Computed values

NaPr3Ge4O13 (P-1) | HSE06 (remark: 4f levels left out) | calculated band gap: 5.27 eV
C$_{13}$H$_{28}$N$_{2}$O$_{13}$ (P1) | r²SCAN+rVV10 | volume: 7.8 Å³/atom